DFT results

According to DFT (LDA), Al5BP6 in Cm has an electron band mass of 0.33 m_0.
At the DFT (PBEsol) level, Ba2ZrTiO6 in Pmm2 (-1.6% uniaxial strain along [100]) shows an electron band mass of 0.67 m_0.
According to DFT (r2SCAN), NaSbO3 in P4/mbm has an electron band mass of 0.36 m_0.
According to DFT (r2SCAN), Sr2HfGeO6 in Fm-3m has an electron band mass of 0.44 m_0.
According to DFT (PBEsol), ordered GeHf0.5Zr0.5O3 in P4mm has an electron band mass of 0.55 m_0.
At the DFT (LDA) level, an isolated sheet of SnSb2Te4 shows an electron band mass of 0.09 m_0.
At the DFT (PBE) level, TiSiO4 in P-6m2 (+3% uniaxial strain along [1-100]) (remark: doubtful) shows an electron band mass of 8.11 m_0.
At the r2SCAN+rVV10 level, ScSbSe2Te in R3m shows an electron band mass of 0.76 m_0.
According to DFT (r2SCAN), SnPtS4 in P3m1 has an electron band mass of 0.53 m_0.
According to DFT (PBE), YLuO3 in R32 has an electron band mass of 0.43 m_0.
At the DFT (r2SCAN) level, Ba2ZrPbO6 in I4/m shows an electron band mass of 0.37 m_0.
According to GLLB-SC, Sc4InN5 in Immm (+2.4% uniaxial strain along [001]) has an electron band mass of 0.41 m_0.
According to PBEsol+D3(BJ), InHF2 in P4/mmm (-1.6% biaxial strain in the (001) plane) has an electron band mass of 0.29 m_0.
According to DFT (PBEsol), Sr3VMnO8 in R3m has an electron band mass of 1.80 m_0.
At the DFT (PBEsol) level, Al3GaSb2As2 in Pmm2 shows an electron band mass of 0.08 m_0.
At the DFT (PBEsol) level, ordered Sc0.5Al0.5N in R3m (+0.75% biaxial strain in the (10-10) plane) (remark: doubtful) shows an electron band mass of 1.80 m_0.